DFT results

Compound	Symmetry	Method	Remark	Mixing enthalpy with respect to Imm2 InAl₂SbAs₂ and Imm2 InGa₂SbAs₂ [meV/atom]
In₂AlGa₃Sb₂As₄	No. 5	HSE	doubtful: it includes the strain energy of another functional's geometry	6.462